trigonal GST-147 by DFT-r2SCAN → computed width of the largest electronic gap close to E_F 0.332 eV, computed energy separation between the highest filled and lowest empty states 0.332 eV; vs experiment: GeSb4Te7 (amorphous): optical gap 0.5 eV (film, optical transmission)
wolframite indium tantalate (P2/c), Co_{Ta}, on 1 of 4 sublattice sites by DFT-HSE06 → computed width of the largest electronic gap close to E_F 2.088 eV, computed energy separation between the highest filled and lowest empty states 2.088 eV, total magnetization of the cell 2 μB, largest on-site spin moment 0.673 μB
SSeZn2 (P1), neutral Se_{S} (site 2 of 3), 36 atoms/cell by PBEsol+D3 → computed width of the largest electronic gap close to E_F 1.657 eV, computed energy separation between the highest filled and lowest empty states 1.657 eV
CaCl6In2Pb (R3), neutral Xe_{i}, 30 atoms/cell by DFT-r2SCAN → computed width of the largest electronic gap close to E_F 2.531 eV, computed energy separation between the highest filled and lowest empty states 2.531 eV
As2In7P5 (I-4m2), Ge_{In} (site 2 of 4), on 1 of 14 sublattice sites by DFT-HSE06 → computed width of the largest electronic gap close to E_F 0.693 eV, computed energy separation between the highest filled and lowest empty states 0.000 eV
S3SeZn4 (P63mc), Sb_{Se}, on 1 of 6 sublattice sites by DFT-HSE06 → computed width of the largest electronic gap close to E_F 1.499 eV, computed energy separation between the highest filled and lowest empty states 0.000 eV
Cu2GeHgS3Se (Cm), Cd_{Hg}, on 1 of 4 sublattice sites by HSEsol → computed width of the largest electronic gap close to E_F 1.034 eV, computed energy separation between the highest filled and lowest empty states 1.034 eV
Ca2IKO6 (R3), Cs_{K}, on 1 of 4 sublattice sites by DD-r2SCANH → computed width of the largest electronic gap close to E_F 6.169 eV, computed energy separation between the highest filled and lowest empty states 6.169 eV